First-principles data

We ran transition-state theory on ωB97M-V//PBE0-D3(BJ) on the gas-phase reaction S(OMe)2 → SH(OMe) + HCHO (remark: not checked against measurements; spin-contaminated) and found that its lg(k∞/s⁻¹) at T = 200 °C is -25.1, its lg(k∞/s⁻¹) at T = 300 °C is -18.4 and its lg(k∞/s⁻¹) at T = 400 °C is -13.7.
When the gas-phase reaction Si(iBu)(NMe2)3 → SiH(NMe2)3 + Me2C=CH2 is calculated with transition-state theory on PBE0-D3(BJ) (remark: not checked against measurements), the lg(k∞/s⁻¹) at T = 200 °C is -21.2, the lg(k∞/s⁻¹) at T = 300 °C is -15.2 and the lg(k∞/s⁻¹) at T = 400 °C is -11.0.
When the gas-phase reaction AlH2(NiPr2) → AlH2(NHiPr) + propene is calculated with transition-state theory on ωB97M-V//PBE0-D3(BJ) (remark: not checked against measurements), the lg(k∞/s⁻¹) at T = 200 °C is -18.9, the lg(k∞/s⁻¹) at T = 300 °C is -13.2 and the lg(k∞/s⁻¹) at T = 400 °C is -9.2.
We ran transition-state theory on CCSD(T)//PBE0-D3(BJ) on the gas-phase reaction InH2Cl → InH + HCl (remark: not checked against measurements) and found that its lg(k∞/s⁻¹) at T = 200 °C is -6.6, its lg(k∞/s⁻¹) at T = 300 °C is -3.0 and its lg(k∞/s⁻¹) at T = 400 °C is -0.6.
When the gas-phase reaction Si(NMe2)3(NiPr2) → Si(NHiPr)(NMe2)3 + propene is calculated with transition-state theory on r2SCAN-D4//PBE0-D3(BJ) (remark: not checked against measurements), the lg(k∞/s⁻¹) at T = 200 °C is -18.2, the lg(k∞/s⁻¹) at T = 300 °C is -12.8 and the lg(k∞/s⁻¹) at T = 400 °C is -8.9.
When the gas-phase reaction ZnH(NiPr2) → ZnH2 + iPrN=CMe2 is calculated with transition-state theory on CCSD(T)//PBE0-D3(BJ) (remark: not checked against measurements), the lg(k∞/s⁻¹) at T = 200 °C is -4.5, the lg(k∞/s⁻¹) at T = 300 °C is -1.4 and the lg(k∞/s⁻¹) at T = 400 °C is 0.9.
When the gas-phase reaction Y(OEt)3 → Y(OH)(OEt)2 + C2H4 is calculated with transition-state theory on CCSD(T)//PBE0-D3(BJ) (remark: not checked against measurements), the lg(k∞/s⁻¹) at T = 200 °C is -17.9, the lg(k∞/s⁻¹) at T = 300 °C is -12.4 and the lg(k∞/s⁻¹) at T = 400 °C is -8.5.
We ran transition-state theory on r2SCAN-D4//PBE0-D3(BJ) on the gas-phase reaction Se(NiPr2)2 → Se(NHiPr)(NiPr2) + propene (remark: not checked against measurements) and found that its lg(k∞/s⁻¹) at T = 200 °C is -14.5, its lg(k∞/s⁻¹) at T = 300 °C is -9.7 and its lg(k∞/s⁻¹) at T = 400 °C is -6.3.
We ran transition-state theory on PBE0-D3(BJ) on the gas-phase reaction Al(OEt)3 → AlH(OEt)2 + MeCHO (remark: not checked against measurements; the saddle lies below the separated products) and found that its lg(k∞/s⁻¹) at T = 200 °C is -4.5, its lg(k∞/s⁻¹) at T = 300 °C is -1.3 and its lg(k∞/s⁻¹) at T = 400 °C is 1.0.
When the gas-phase reaction P(OMe)3 → PH(OMe)2 + HCHO is calculated with transition-state theory on r2SCAN-D4//PBE0-D3(BJ) (remark: not checked against measurements), the lg(k∞/s⁻¹) at T = 200 °C is -14.8, the lg(k∞/s⁻¹) at T = 300 °C is -10.0 and the lg(k∞/s⁻¹) at T = 400 °C is -6.6.
We ran transition-state theory on CCSD(T)//PBE0-D3(BJ) on the gas-phase reaction SnH3(OiPr) → SnH3(OH) + propene (remark: not checked against measurements) and found that its lg(k∞/s⁻¹) at T = 200 °C is -14.7, its lg(k∞/s⁻¹) at T = 300 °C is -9.7 and its lg(k∞/s⁻¹) at T = 400 °C is -6.2.
We ran transition-state theory on PBE0-D3(BJ) on the gas-phase reaction TiCl3(OEt) → TiCl3(OH) + C2H4 (remark: not checked against measurements) and found that its lg(k∞/s⁻¹) at T = 200 °C is -12.5, its lg(k∞/s⁻¹) at T = 300 °C is -7.9 and its lg(k∞/s⁻¹) at T = 400 °C is -4.6.
When the gas-phase reaction SnH3Me → SnH2 + CH4 is calculated with transition-state theory on ωB97M-V//PBE0-D3(BJ) (remark: not checked against measurements), the lg(k∞/s⁻¹) at T = 200 °C is -12.8, the lg(k∞/s⁻¹) at T = 300 °C is -8.1 and the lg(k∞/s⁻¹) at T = 400 °C is -4.9.
We ran transition-state theory on ωB97M-V//PBE0-D3(BJ) on the gas-phase reaction Mo(NtBu)2(NMe2)2 → Mo(NtBu)2H(NMe2) + MeN=CH2 (remark: not checked against measurements) and found that its lg(k∞/s⁻¹) at T = 200 °C is -7.9, its lg(k∞/s⁻¹) at T = 300 °C is -4.3 and its lg(k∞/s⁻¹) at T = 400 °C is -1.7.
We ran transition-state theory on PBE0-D3(BJ) on the gas-phase reaction SiH3(NSi2H6) → SiH2 + disilazane (NSi2H6: disilylamido) (remark: not checked against measurements; the saddle lies below the separated products) and found that its lg(k∞/s⁻¹) at T = 200 °C is -17.8, its lg(k∞/s⁻¹) at T = 300 °C is -12.3 and its lg(k∞/s⁻¹) at T = 400 °C is -8.4.
When the gas-phase reaction GeH3(NHtBu) → GeH3(NH2) + Me2C=CH2 is calculated with transition-state theory on ωB97M(2)//PBE0-D3(BJ) (remark: not checked against measurements), the lg(k∞/s⁻¹) at T = 200 °C is -18.3, the lg(k∞/s⁻¹) at T = 300 °C is -12.8 and the lg(k∞/s⁻¹) at T = 400 °C is -8.9.
When the gas-phase reaction Zr(NMe2)(OMe)3 → ZrH(OMe)3 + MeN=CH2 is calculated with transition-state theory on ωB97M(2)//PBE0-D3(BJ) (remark: not checked against measurements; the saddle lies below the separated products), the lg(k∞/s⁻¹) at T = 200 °C is -6.7, the lg(k∞/s⁻¹) at T = 300 °C is -3.3 and the lg(k∞/s⁻¹) at T = 400 °C is -0.9.
We ran transition-state theory on PBE0-D3(BJ) on the gas-phase reaction ZrCl3(OiPr) → ZrHCl3 + Me2CO (remark: not checked against measurements; the saddle lies below the separated products; a structure keeps a stray imaginary mode) and found that its lg(k∞/s⁻¹) at T = 200 °C is -10.5, its lg(k∞/s⁻¹) at T = 300 °C is -5.4 and its lg(k∞/s⁻¹) at T = 400 °C is -2.0.
We ran transition-state theory on PBE0-D3(BJ) on the gas-phase reaction Ti(OMe)3(OiPr) → TiH(OMe)3 + Me2CO (remark: not checked against measurements; the saddle lies below the separated products) and found that its lg(k∞/s⁻¹) at T = 200 °C is -8.9, its lg(k∞/s⁻¹) at T = 300 °C is -5.0 and its lg(k∞/s⁻¹) at T = 400 °C is -2.2.
When the gas-phase reaction P(OiPr)3 → PH(OiPr)2 + Me2CO is calculated with transition-state theory on CCSD(T)//PBE0-D3(BJ) (remark: not checked against measurements), the lg(k∞/s⁻¹) at T = 200 °C is -16.0, the lg(k∞/s⁻¹) at T = 300 °C is -10.9 and the lg(k∞/s⁻¹) at T = 400 °C is -7.3.
When the gas-phase reaction BH2(NH2) → BH + NH3 is calculated with transition-state theory on r2SCAN-D4//PBE0-D3(BJ) (remark: not checked against measurements; the saddle lies below the separated products; the program warned about an electronic state), the lg(k∞/s⁻¹) at T = 200 °C is -39.4, the lg(k∞/s⁻¹) at T = 300 °C is -29.5 and the lg(k∞/s⁻¹) at T = 400 °C is -22.6.
We ran transition-state theory on PBE0-D3(BJ) on the gas-phase reaction Zn(OEt)2 → ZnH(OEt) + MeCHO (remark: not checked against measurements) and found that its lg(k∞/s⁻¹) at T = 200 °C is -2.8, its lg(k∞/s⁻¹) at T = 300 °C is 0.0 and its lg(k∞/s⁻¹) at T = 400 °C is 2.0.
When the gas-phase reaction SiMe3(NHMe) → SiHMe3 + HN=CH2 is calculated with transition-state theory on r2SCAN-D4//PBE0-D3(BJ) (remark: not checked against measurements), the lg(k∞/s⁻¹) at T = 200 °C is -23.5, the lg(k∞/s⁻¹) at T = 300 °C is -17.2 and the lg(k∞/s⁻¹) at T = 400 °C is -12.8.
We ran transition-state theory on ωB97M-V//PBE0-D3(BJ) on the gas-phase reaction Sc(nPr)3 → ScH(nPr)2 + propene (remark: not checked against measurements; the saddle lies below the separated products) and found that its lg(k∞/s⁻¹) at T = 200 °C is 5.1, its lg(k∞/s⁻¹) at T = 300 °C is 6.6 and its lg(k∞/s⁻¹) at T = 400 °C is 7.6.